First-principles data

crystal & case & theory & remark & mean reaction energy per molecule [eV] & reaction energy of putting back the most weakly held molecule [eV] \\
\hline
O-terminated TiN(111) with 1 ML O on the sites of the next N layer and H on 1/3 of the O atoms & full inhibitor layer of bis(dimethylamino)dimethylsilane (bound by SiMe2(NMe2)2 + H* → SiC4H12N* + C2H7N), 1.8 molecules per nm² in a 1.62 nm² surface cell & rev-vdW-DF2//r²SCAN+rVV10 & r2SCAN+rVV10 missed its lab check on layers' densities and losses; sensitive to the site; some protons have moved; this layer may not form & -1.14 & -0.65 \\
pristine W(110) & full inhibitor layer of butyltrihydroxysilane (bound by Si(nBu)(OH)3 → SiC4H11O3* + ½ H2), 5.4 molecules per nm² in a 1.48 nm² surface cell & optB88-vdW//r²SCAN+rVV10 & r2SCAN+rVV10 missed its lab check on layers' densities and losses; its electronic state is in doubt & -2.64 & -2.56 \\
amorphous Al$_{2}$O$_{3}$ with 7.2 OH/nm² & full inhibitor layer of pivalic acid (bound by tBuCOOH + OH* → C5H9O2* + H2O), 3.6 molecules per nm² in a 1.11 nm² surface cell & HSE06-D3(BJ)//r²SCAN+rVV10 & r2SCAN+rVV10 missed its lab check on layers' densities and losses; one patch of a glass that a learned potential made; the slab has a lower form & -0.59 & -0.12 \\
pristine Mo(110) & full inhibitor layer of methanesulfonic acid (bound by MeSO3H → CH3SO3* + ½ H2), 5.9 molecules per nm² in a 1.54 nm² surface cell & r²SCAN+rVV10 & this method missed its lab check on layers' densities and losses & -2.50 & -1.67 \\
amorphous SiO$_{2}$ with 4.1 OH/nm² & full inhibitor layer of imidazole (bound by imidazole → imidazole*), 4.8 molecules per nm² in a 1.45 nm² surface cell & optB88-vdW//r²SCAN+rVV10 & r2SCAN+rVV10 missed its lab check on layers' densities and losses; one patch of a glass that a learned potential made; the slab has a lower form; this layer may not form & -1.08 & -0.90 \\
amorphous HfO2 with 6.7 OH per nm² & full inhibitor layer of hexamethyldisilazane (bound by SiMe3(NHSiMe3) + H* → SiC3H9* + SiC3H11N), 1.19 nm² cell, 2.5 molecules per nm² & rev-vdW-DF2//r²SCAN+rVV10 & r2SCAN+rVV10 missed its lab check on layers' densities and losses; one patch of a glass that a learned potential made; this layer may not form & -0.66 & -0.49 \\
pristine Ru(0001) & full inhibitor layer of FC6H4NH2 (bound by FC6H4NH2 → C6H5NF* + ½ H2), 2.5 molecules per nm² in a 1.57 nm² surface cell & RPBE//r²SCAN+rVV10 & r2SCAN+rVV10 missed its lab check on layers' densities and losses & 0.12 & 0.64 \\
pristine Cu(111) & full inhibitor layer of FC6H4NH2 (bound by FC6H4NH2 → C6H5NF* + ½ H2), 5.4 molecules per nm² in a 1.48 nm² surface cell & r²SCAN+rVV10 & this method missed its lab check on layers' densities and losses; the full layer is unfavourable at 200 °C and 100 Pa & -0.36 & -0.19 \\